Calculated properties

* rhombohedral AgScO2 (01-12) with a cubic MgS (100) overlayer: r2SCAN+rVV10 W_sep 0.617 J m⁻², shortest interatomic distance across the interface 2.11 Å, interfacial dipole shift 0.401 eV
* Ca2PbO4 (Pbam), (011) surface plane: r2SCAN meta-GGA ionisation potential from a semi-local functional 4.93 eV, semilocal electron affinity χ = E_vac − E_C 2.97 eV
* orthorhombic As2O5 (100) with a rhombohedral RbNdO2 (10-14) overlayer: r2SCAN+rVV10 W_sep 1.29 J m⁻², shortest interatomic distance across the interface 2.42 Å, interfacial dipole shift -3.02 eV
* cubic Rb2O (111) with a hexagonal Ti2InN (0001) overlayer: r2SCAN+rVV10 (remark: this method failed a lab check: work of separation) W_sep 0.523 J m⁻²
* film of tetragonal IrO2 (100) on orthorhombic YScO3 (100): r2SCAN+rVV10 with HSE06 band edges (remark: this method failed a lab check: a barrier's change between two metals on one substrate) φ_Bn 3.42 eV, φ_Bp 2.88 eV
* hexagonal AlN (10-10) with a hexagonal Sr (10-11) overlayer: r2SCAN+rVV10 shortest interatomic distance across the interface 2.46 Å, interfacial dipole shift -1.07 eV
* Pnma SrGd2O4(001) on F-43m SiGe(110): r2SCAN+rVV10 with HSE06 band edges (remark: 4f levels left out) E_v(SrGd2O4) - E_v(SiGe) -3.53 eV, E_c(SrGd2O4) - E_c(SiGe) 0.546 eV
* Ag/AlGaSb2 (110) Schottky contact: r2SCAN meta-GGA interface energy E_int 0.674 J m⁻²
* Fm-3m YSb(100) on Fm-3m CaO(100), fit 2: r2SCAN+rVV10 shortest interatomic distance across the interface 2.17 Å, interfacial dipole shift 1.87 eV
* rhombohedral GaF3 (11-20) with a hexagonal TaSi2 (10-11) overlayer, coincidence cell 3: r2SCAN+rVV10 shortest interatomic distance across the interface 1.70 Å, interfacial dipole shift -2.68 eV
* In0.75Ga0.25As0.6875P0.3125/In0.9375Ga0.0625As0.1875P0.8125 on InP(001): HSE06+SOC E_c(In0.9375Ga0.0625As0.1875P0.8125) - E_c(In0.75Ga0.25As0.6875P0.3125) 0.193 eV, E_v(In0.75Ga0.25As0.6875P0.3125) - E_v(In0.9375Ga0.0625As0.1875P0.8125) 0.243 eV, computed bandgap of In0.75Ga0.25As0.6875P0.3125 0.756 eV, computed bandgap of In0.9375Ga0.0625As0.1875P0.8125 1.19 eV
* Fm-3m Ni(111) on R-3c Ga2O3(0001): r2SCAN+rVV10 (remark: this method failed a lab check: work of separation) W_sep 1.43 J m⁻²
* orthorhombic AlGaN2 (100) [wurtzite (11-20)] with a cubic Au (111) overlayer, coincidence cell 3: r2SCAN+rVV10 (remark: this method failed a lab check: work of separation) W_sep 1.37 J m⁻²
* HgGa2O4 (Fd-3m): an estimate of the branch point (r2SCAN+rVV10) charge neutrality level above the VBM 2.54 eV
* monoclinic ZrO2 (110) with a tetragonal RuO2 (101) overlayer: r2SCAN+rVV10 shortest interatomic distance across the interface 2.04 Å, interfacial dipole shift 0.769 eV
* tetragonal HfSiO4 (100)/cubic InAs (110) interface: r2SCAN+rVV10 with HSE06 band edges E_v(HfSiO4) - E_v(InAs) -3.92 eV, E_c(HfSiO4) - E_c(InAs) 3.08 eV
* Fm-3m MgO(100) on Fm-3m PbS(100), fit 2: r2SCAN+rVV10 W_sep 0.465 J m⁻², shortest interatomic distance across the interface 2.74 Å, interfacial dipole shift -0.341 eV
* cubic CaO (100) with a tetragonal IrO2 (100) overlayer: r2SCAN+rVV10 shortest interatomic distance across the interface 2.39 Å, interfacial dipole shift 1.73 eV
* orthorhombic Y3TaO7 (110) with a cubic CeO2 (111) overlayer: r2SCAN+rVV10 W_sep 2.06 J m⁻², shortest interatomic distance across the interface 2.21 Å, interfacial dipole shift 0.450 eV
* 1L-PtSeS/1L-WS2: r2SCAN+rVV10 binding energy between the layers 16.2 meV Å⁻², interlayer spacing 3.40 Å, dipole-induced potential step at the interface 0.0705 eV
* cubic CdF2 (111) with a rhombohedral Bi (0001) overlayer: r2SCAN+rVV10 (remark: this method failed a lab check: work of separation) W_sep 0.415 J m⁻²
* rhombohedral GeSb2Te4 (0001) with a cubic AlSb (111)B overlayer: r2SCAN+rVV10 W_sep 0.421 J m⁻², shortest interatomic distance across the interface 2.67 Å, interfacial dipole shift 0.412 eV
* D022 NbAl3: r2SCAN meta-GGA modulus of elasticity in shear 115 GPa, Young modulus 269 GPa
* cubic Si (100) with a cubic PbSe (100) overlayer: r2SCAN+rVV10 shortest interatomic distance across the interface 2.29 Å, interfacial dipole shift -0.584 eV